r²SCAN+U+rVV10 run on AgCoO2 (P63/mmc) finished: calculated density = 7.65 g/cm3, ΔE vs. competing phases = -93 meV/atom
r²SCAN+rVV10 run on Sc2Si2Te3Se2S (P1, #1) finished: calculated density = 4.37 g/cm3, ΔE vs. competing phases = 53 meV/atom, cohesive energy = 4.43 eV/atom
DFT-r2SCAN run on Ni16CuSn3GePTeSe (I4mm, #107) finished: calculated density = 8.86 g/cm3, ΔE vs. competing phases = 23 meV/atom, cohesive energy = 4.40 eV/atom, total density of states (TDOS) at EF = 0.43 per eV per atom
r²SCAN+rVV10 run on MgPt2Al (I4/mmm, #139) finished: calculated density = 12.53 g/cm3, cohesive energy = 5.42 eV/atom, total density of states (TDOS) at EF = 0.214 per eV per atom
DFT-r2SCAN run on B3C17 (R-3) finished: calculated density = 3.13 g/cm3, ΔE vs. competing phases = 300 meV/atom, cohesive energy = 7.12 eV/atom
r²SCAN+rVV10 run on LaCd3PSe3 (R3m, #160) finished: calculated density = 5.52 g/cm3, ΔE vs. competing phases = 28 meV/atom, cohesive energy = 3.50 eV/atom
DFT-r2SCAN run on Ni-stabilized beta''-alumina (Na2NiAl10O17) finished: calculated density = 3.52 g/cm3, ΔE vs. competing phases = 12 meV/atom, cohesive energy = 6.06 eV/atom
DFT-r2SCAN run on Y2Zr5O13 (P1) finished: calculated density = 5.79 g/cm3, ΔE vs. competing phases = 47 meV/atom, cohesive energy = 7.44 eV/atom